At the derived from AMSET without the carriers' screening of phonons (r2SCAN's bands fitted to HSE06's, with spin-orbit coupling), and from the phonons' Boltzmann equation (r2SCAN+rVV10) level, tetragonal vanadium(V) oxide (No. 85) (temperature: 300) shows a peak n-type ZT at 900 K with the lattice thermal conductivity scaled from 300 K of 0.27.